First-principles data

| formula | system | method | remark | average Born effective charge of Sr along the a axis [e] | mean Born effective charge Z*bb of Sr [e] | site-averaged BEC of Sr along c [e] | average Born effective charge of Ba along the a axis [e] | mean Born effective charge Z*bb of Ba [e] | site-averaged BEC of Ba along c [e] |
|---|---|---|---|---|---|---|---|---|---|
| perovskite cell of 8 SrTiO3 units with 4 of its strontium atoms replaced by barium | one quasi-random cell, (110) film clamped to the lattice of SrRuO3, space group Ama2, pseudocubic axes a ≤ b | PBEsol on r2SCAN+rVV10 geometries | not checked against measurements; functionals give different space groups; for one orientation of the dopants | 2.59 | 2.59 | 2.57 | 2.78 | 2.78 | 2.76 |
| (111)-oriented rock-salt SrO/BaO superlattice | layers 2 and 2 cation planes thick, unstressed R-3m cell, pseudo-cubic axes ordered a ≤ b ≤ c | PBEsol on r2SCAN+rVV10 geometries | not checked against measurements | 2.49 | 2.49 | 2.49 | 2.74 | 2.74 | 2.74 |